DFT results

crystal; case; functional; remark; eQV_zz/h at the ⁷⁵As nucleus [MHz]; Voronoi spin population of the atom [electrons]
gallium monoarsenide; nearest-neighbor Vac_Ga–Sn_Ga pair, charge -1, spin 1/2, about C1 symmetry, nucleus: As with 4 Ga at 2.45 to 2.48 Å, 4.07 Å from the atom with the most spin, the higher in isotropic coupling's size of 2 such; r2SCAN on HSE06 geometries; "probably depends on the cell's size; sensitive to the k-mesh"; 11.1; 0.047